- low-density amorphous structure of InGaZnO$_4$ at 5.24 grams per cubic centimetre, O atom (bonded to 1 In, 1 Ga and 1 Zn; 3.92 Å from the defect) at interstitial H (charge +1; as a hydroxyl; nearest metals Zn at 2.4 Å, In at 2.5 Å, In at 2.7 Å, In at 2.7 Å and Zn at 3.6 Å): r²SCAN (remark: not checked against measurements; a learned potential made the glass; without the cell's charged background, about 0.2 eV higher per unit of positive charge; with the core hole its sign may differ) O 1s XPS binding energy shift (initial-state approximation) referenced to the mean of all O sites in the defect-free film 0.32 eV, initial-state ΔBE(O 1s) vs. the same atom without the defect 0.06 eV
- amorphous In-Ga-Zn-O (In:Ga:Zn = 2:2:1), O atom (bonded to 2 In, 1 Ga and 1 Zn; 3.38 Å from the defect) at interstitial H (charge -1; as H on metal; nearest metals Ga at 1.6 Å, In at 2.7 Å, Zn at 2.8 Å, In at 3.1 Å and Ga at 3.5 Å): r²SCAN (remark: not checked against measurements; a learned potential made the glass; usually not the lowest form at this charge; includes a lasting rearrangement of the glass; without the cell's charged background, about 0.2 eV higher per unit of positive charge; with the core hole its sign may differ) O 1s XPS binding energy shift (initial-state approximation) referenced to the mean of all O sites in the defect-free film 0.51 eV, initial-state ΔBE(O 1s) vs. the same atom without the defect -0.03 eV
- amorphous In-Ga-Zn oxide (In:Ga:Zn = 4:2:3), O atom (bonded to 1 In and 2 Ga; 2.97 Å from the defect) at interstitial H (charge +1; as a hydroxyl; nearest metals Zn at 2.5 Å, Zn at 2.5 Å, In at 2.5 Å, Ga at 2.8 Å and Ga at 2.8 Å): r²SCAN (remark: not checked against measurements; a learned potential made the glass; without the cell's charged background, about 0.2 eV higher per unit of positive charge; with the core hole its sign may differ) O 1s XPS binding energy shift (initial-state approximation) referenced to the mean of all O sites in the defect-free film 0.03 eV, initial-state ΔBE(O 1s) vs. the same atom without the defect 0.04 eV
- amorphous In-Ga-Zn-O (In:Ga:Zn = 2:1:1), O atom (neighbours Ga at 1.82 Å (which has 4 O), In at 2.07 Å (5 O), In at 2.17 Å (5 O)), pristine, quenched model 5: r²SCAN (remark: not checked against measurements; a learned potential made the glass) O 1s XPS binding energy shift (initial-state approximation) referenced to the mean of all O sites in the defect-free film -0.07 eV
- amorphous Ga-Zn oxide (Ga:Zn = 1:5), O atom (bonded to 4 Zn; 3.94 Å from the defect) at interstitial H (charge -1; as H on metal; nearest metals Zn at 1.6 Å, Zn at 1.7 Å, Zn at 3.2 Å, Zn at 3.2 Å and Zn at 3.2 Å): r²SCAN (remark: not checked against measurements; a learned potential made the glass; usually not the lowest form at this charge; without the cell's charged background, about 0.2 eV higher per unit of positive charge; with the core hole its sign may differ) O 1s XPS binding energy shift (initial-state approximation) referenced to the mean of all O sites in the defect-free film -0.47 eV, initial-state ΔBE(O 1s) vs. the same atom without the defect -0.15 eV
- amorphous In-Ga-Zn-O (In:Ga:Zn = 3:1:2), O atom (bonded to 2 In and 1 Zn; to 2 In and 2 Zn without the defect; 3.55 Å from the defect) at an O vacancy (charge +2; the missing O was bonded to 1 In and 2 Zn; nearest metals Zn at 2.2 Å, In at 2.6 Å, Zn at 2.9 Å, Zn at 3.2 Å and In at 3.2 Å): r²SCAN (remark: not checked against measurements; a learned potential made the glass; without the cell's charged background, about 0.2 eV higher per unit of positive charge; with the core hole its sign may differ) O 1s XPS binding energy shift (initial-state approximation) referenced to the mean of all O sites in the defect-free film -0.23 eV, initial-state ΔBE(O 1s) vs. the same atom without the defect -0.41 eV
- amorphous Ga-Zn oxide (Ga:Zn = 1:2), O atom (bonded to 2 Ga and 1 Zn; 2.76 Å from the defect) at interstitial H (charge -1; as a hydroxyl; nearest metals Zn at 2.4 Å, Ga at 2.5 Å, Zn at 2.5 Å, Zn at 2.5 Å and Ga at 3.0 Å): r²SCAN (remark: not checked against measurements; a learned potential made the glass; metals trap two of the electrons, and in HSE06 such forms are almost never as stable as charge +1; without the cell's charged background, about 0.2 eV higher per unit of positive charge; with the core hole its sign may differ) O 1s XPS binding energy shift (initial-state approximation) referenced to the mean of all O sites in the defect-free film -0.04 eV, initial-state ΔBE(O 1s) vs. the same atom without the defect -0.09 eV
- amorphous In-Ga-Zn-O (In:Ga:Zn = 3:1:1), O atom (neighbours Ga at 1.83 Å (which has 4 O), Ga at 1.89 Å (5 O), Zn at 1.97 Å (5 O)), pristine, quenched model 4: r²SCAN (remark: not checked against measurements; a learned potential made the glass) O 1s XPS binding energy shift (initial-state approximation) referenced to the mean of all O sites in the defect-free film 0.04 eV